Calculated properties

Calculations on Pd3In (No. 221) with r2SCAN+D3(BJ)-ATM (remark: doubtful) yield a mean Fermi velocity of 3.776 10⁵ m/s.
Calculations on PtCd3 (P4/mmm) (on the lattice of PtAu3) with LDA (remark: doubtful) yield a mean Fermi velocity of 8.927 10⁵ m/s.
With r²SCAN, we obtain for Sc2RhZn (P4/mmm) (remark: doubtful) a mean Fermi velocity of 3.936 10⁵ m/s, a Drude plasma energy (mean over directions) of 4.946 eV and a Drude plasma energy (in the basal plane) of 4.872 eV.
Calculations on SrGa2Bi (P4/mmm) with PBEsol (remark: doubtful) yield a mean Fermi velocity of 5.886 10⁵ m/s.